Simulation summary

complex of one oxygen vacancy and 2 hydrogen atoms near the a-Al2O3/a-InGa3Zn2O8 interface, 0.8 Å from interface 2 on the amorphous InGa3Zn2O8 side by HSE06 (remark: one site in one model) → total spin moment in charge state +2 0.00 μB
gas-phase dissociative electron attachment e⁻ + AlMe(OtBu) → AlMe + OtBu⁻ by r²SCAN-D4//ωB97X-D3(BJ) (remark: not checked against measurements) → thermochemical onset at 0 K 1.87 eV
reaction WHF3(g) + e⁻ → WHF2⁺(g) + F(g) + 2e⁻ by ωB97M-V//ωB97X-D3(BJ) (remark: not checked against measurements) → thermochemical onset at 0 K 13.81 eV
rock-salt Ga0.75Sc0.25N doped with 25 at.% Al (cation basis), fully relaxed, single Ga24Sc12Al12N48 SQS by r²SCAN+rVV10 → unit-cell parameter a 4.251 Å